formula  space group  system  theory  remark  result
ZrTiNbN3  Imm2  -2.25% uniaxial strain along [100], other dimensions held  DFT (PBE)  -  average nearest-neighbor distance 2.155 Å; d_min(Ti–first shell) 2.103 Å; d_max from Ti to its first coordination shell 2.216 Å
yttrium scandium gallium nitride YScGa4N6  Cm, #8  +1.6% biaxial strain in the (100) plane, other dimensions held  r2SCAN meta-GGA  -  average nearest-neighbor distance 2.008 Å; d_min(Sc–first shell) 2.138 Å; d_max from Sc to its first coordination shell 2.147 Å
hafnium titanium nitride HfTiN2  Pmmn, #59  +3.6% shear strain between [010] and [001]  DFT (PBE)  -  average nearest-neighbor distance 2.154 Å; d_min(N–first shell) 2.119 Å; d_max from N to its first coordination shell 2.266 Å
hafnium titanium zirconium oxide HfTiZr2O8  P-1, #2  +3% biaxial strain in the (001) plane, other dimensions held  r2SCAN meta-GGA  -  average nearest-neighbor distance 2.052 Å; d_min(O–first shell) 1.985 Å; d_max from O to its first coordination shell 2.169 Å
Ca2MgPdCd intermetallic  Imm2, #44  on the lattice of Ca2MgPdZn  DFT (PBEsol)  -  average nearest-neighbor distance 2.843 Å; average of the 3 shortest interatomic distances from the Cd site 2.796 Å
NiMo3 intermetallic  P2/m, #10  on the lattice of WMo3  DFT (PBEsol)  -  average nearest-neighbor distance 2.684 Å; average of the 8 shortest interatomic distances from the Ni site 2.721 Å
Li2NiAlO4  C2/m  +3% biaxial strain in the (001) plane, other dimensions held  DFT (PBEsol)  -  average nearest-neighbor distance 1.940 Å; d_min(Al–first shell) 1.886 Å; d_max from Al to its first coordination shell 1.960 Å
manganese iron nickel boride MnFe2NiB2  Fmm2, #42  +5.4% shear strain between [100] and [010]  DFT (PBEsol)  -  average nearest-neighbor distance 2.102 Å; d_min(Ni–first shell) 2.090 Å; d_max from Ni to its first coordination shell 2.725 Å
MoVS4  P-6m2  +3% biaxial strain in the (0001) plane, other dimensions held  rev-vdW-DF2  -  average nearest-neighbor distance 2.406 Å; d_min(V–first shell) 2.382 Å; d_max from V to its first coordination shell 2.382 Å
bismuth telluride BiTe  R-3m, #166  +1% biaxial strain in the (0001) plane, other dimensions held  DFT (PBE)  -  average nearest-neighbor distance 3.275 Å; d_min(Bi–first shell) 3.275 Å; d_max from Bi to its first coordination shell 3.275 Å
Tl2SbBi  P4mm, #99  on the lattice of In2SbBi  PBE+D3(BJ)  -  average nearest-neighbor distance 3.421 Å; average of the 12 shortest interatomic distances from the Tl site 3.429 Å
tantalum platinum silicide TaPtSi  F-43m, #216  on the lattice of TaNiSi  DFT (PBEsol)  -  average nearest-neighbor distance 2.430 Å; average of the 8 shortest interatomic distances from the Pt site 2.430 Å
ZnTeMoO6  -  sheet  r2SCAN meta-GGA  -  average nearest-neighbor distance 1.851 Å; distance between the outermost atomic planes 7.613 Å; lattice parameter a 5.138 Å; average of the 4 shortest interatomic distances from the Zn site 2.076 Å
zirconium nickel silicide ZrNiSi2  Pmn2_1, #31  +1.6% biaxial strain in the (001) plane, other dimensions held  DFT (PBE)  -  average nearest-neighbor distance 2.491 Å; d_min(Si–first shell) 2.397 Å; d_max from Si to its first coordination shell 2.998 Å
Sc6InN7  R-3m  +4.5% biaxial strain in the (0001) plane, other dimensions held  DFT (PBEsol)  -  average nearest-neighbor distance 2.310 Å; d_min(Sc–first shell) 2.285 Å; d_max from Sc to its first coordination shell 2.318 Å
trigonal Te  P3221  -  PBE+D3(BJ)  doubtful  average nearest-neighbor distance 2.915 Å; d_min(Te–first shell) 2.915 Å; d_max from Te to its first coordination shell 2.915 Å
indium aluminum phosphide InAl5P6  Cm, #8  on the lattice of InGa5P6  r2SCAN meta-GGA  -  average nearest-neighbor distance 2.371 Å; average of the 4 shortest interatomic distances from the Al site 2.374 Å
AuCu6 intermetallic  R-3m, #166  -1.5% uniaxial strain along [0001], other dimensions held  DFT (PBEsol)  -  average nearest-neighbor distance 2.495 Å; d_min(Au–first shell) 2.633 Å; d_max from Au to its first coordination shell 2.706 Å
AlGaNP  Pmc2_1, #26  +1.5% biaxial strain in the (001) plane, other dimensions held  DFT (PBEsol)  -  average nearest-neighbor distance 2.060 Å; d_min(Al–first shell) 1.911 Å; d_max from Al to its first coordination shell 1.912 Å
lanthanum oxide LaO  Fm-3m, #225  on the lattice of SmO  DFT (PBEsol)  -  average nearest-neighbor distance 2.472 Å; average of the 6 shortest interatomic distances from the La site 2.472 Å
scandium indium nitride ScInN2  R-3m, #166  -3.6% biaxial strain in the (0001) plane, other dimensions held  DFT (PBEsol)  -  average nearest-neighbor distance 2.205 Å; d_min(In–first shell) 2.261 Å; d_max from In to its first coordination shell 2.261 Å
Sr3Zr2SnO9  P4/mmm  on the lattice of Sr3Ti2SnO9  DFT (PBEsol)  -  average nearest-neighbor distance 2.133 Å; average of the 6 shortest interatomic distances from the Zr site 1.983 Å
FeTiCaSrO6  F-43m, #216  on the lattice of SrCaZrFeO6  DFT (PBE)  -  average nearest-neighbor distance 2.124 Å; average of the 6 shortest interatomic distances from the Ti site 1.991 Å
Mg5Pb intermetallic  R32, #155  on the lattice of Mg5Au  r2SCAN meta-GGA  -  average nearest-neighbor distance 3.007 Å; average of the 12 shortest interatomic distances from the Pb site 3.041 Å
zirconium titanium nitride ZrTi2N3  I4/mmm, #139  +2% biaxial strain in the (001) plane, other dimensions held  DFT (PBEsol)  -  average nearest-neighbor distance 2.098 Å; d_min(Zr–first shell) 2.217 Å; d_max from Zr to its first coordination shell 2.220 Å
HfSr2GeO6  Fm-3m, #225  on the lattice of Sr2HfSnO6  DFT (PBE)  -  average nearest-neighbor distance 2.191 Å; average of the 6 shortest interatomic distances from the Ge site 1.992 Å
magnesium tin sulfide MgSnS2  -  two-dimensional crystal, +1% uniaxial strain along a shortest lattice vector  r2SCAN meta-GGA  -  average nearest-neighbor distance 2.478 Å; distance between the outermost atomic planes 4.704 Å; d_min(Mg–first shell) 2.316 Å; d_max from Mg to its first coordination shell 2.318 Å; transverse in-plane strain ε_trans -0.655 %
iron oxide Fe2O3  R-3c, #167  -4.5% biaxial strain in the (0001) plane, other dimensions held  DFT (PBEsol)  -  average nearest-neighbor distance 1.810 Å; d_min(Fe–first shell) 1.810 Å; d_max from Fe to its first coordination shell 1.896 Å
FeRu intermetallic  R-3m, #166  -  DFT (PBEsol)  not the ground state  average nearest-neighbor distance 2.569 Å; lattice parameter a 2.601 Å; lattice parameter c 12.51 Å; closest interatomic contact involving ruthenium 2.569 Å
ZrTi2S3Se3  P3m1, #156  on the lattice of Hf2ZrS3Se3  PBE+D3(BJ)  -  average nearest-neighbor distance 2.558 Å; average of the 6 shortest interatomic distances from the Ti site 2.538 Å
In3GaN3As  P3m1  +1.5% shear strain between [0001] and [11-20]  DFT (PBEsol)  -  average nearest-neighbor distance 2.186 Å; d_min(In–first shell) 2.134 Å; d_max from In to its first coordination shell 2.204 Å
barium lead titanium oxide BaPbTi2O6  Pmm2, #25  +3% biaxial strain in the (100) plane, other dimensions held  DFT (PBE)  -  average nearest-neighbor distance 2.027 Å; d_min(Ti–first shell) 1.740 Å; d_max from Ti to its first coordination shell 2.090 Å